Calculated properties

AuScO$_{2}$ (No. 166)
functional: AMSET (on r2SCAN's bands)
photodiode electron mobility μ$_{n}$: 149.3 cm2/V·s
photodiode hole mobility μ$_{h}$: 112.0 cm2/V·s

MgFeGe$_{2}$O$_{6}$ (No. 15), temperature: 300
functional: r2SCAN+U
relative weight of four-phonon processes in the scattering of heat-conducting phonons at 300 K (r2SCAN+U Boltzmann transport): 4.0 %
phonon mean free path at 50% cumulative lattice thermal conductivity at 300 K (BTE, r2SCAN+U): 58.4 nm

Ti$_{2}$Sn$_{3}$O$_{10}$ (No. 4)
functional: TASK
computed E$_{g}$,dir^TASK − E$_{g}$,fund^TASK: 0.00 eV

Ta6MoFe (I4/mmm), gap: HSE06
functional: r2SCAN, with independent particles
thickness for OD 3 at 193 nm: 36 nm
film RI at 193 nm: 1.60
imaginary part of the film's refractive index at 193 nm: 2.99

Tb$_{3}$Ga$_{8}$(10-7) (No. 12)
functional: r2SCAN
surface formation energy: 0.93 J/m2

La$_{3}$Au$_{3}$Sb$_{4}$ (No. 220), temperature: 900, bands: hse06, doping: 19
functional: Boltzmann transport at a constant relaxation time (r2SCAN's bands fitted to HSE06's, with spin-orbit coupling)
p-type Seebeck coefficient S (10¹⁹ cm⁻³, 900 K, CRTA): 451 μV/K
conductivity effective mass m*$_{c}$ for 10¹⁹ cm⁻³ p-type doping at 900 K: 1.41 m₀
N$_{v}$*K* for 10¹⁹ holes/cm³ at T = 900 K: 1.5
maximum p-type power factor at 900 K (τ = 10 fs): 31.6 μW/(cm K²)
peak thermoelectric power factor (PF) for holes along the most favourable axis at 900 K with a constant relaxation time of 10 fs: 31.6 μW/(cm K²)
thermoelectric power factor (PF) anisotropy ratio, best/worst axis, with hole doping optimised for the best axis (T = 900 K): 1.0

PNF$_{2}$ (No. 36)
functional: optB86b-vdW
ΔH$_{f}$: -1.81 eV/atom

Ga$_{5}$As$_{3}$S$_{3}$ (No. 8)
functional: r2SCAN+rVV10
net spin moment: 0.00 μ_B/atom

LiLu2Te3 (C2/m)
functional: r2SCAN+rVV10
net spin moment: 0.00 μ_B/atom

BiTiNbO$_{6}$ (No. 33)
functional: HSE06
clamped-ion dielectric permittivity ε(∞): 5.80
lowest zone-centre optical mode frequency: 17 cm-1
highest zone-centre vibrational frequency including the LO shift: 890 cm-1

Si2Se (Cmcm)
functional: r2SCAN+D4
net spin moment: 0.00 μ_B/atom

Sc$_{4}$TaN$_{5}$ (No. 194)
functional: r2SCAN
incompressibility: 244 GPa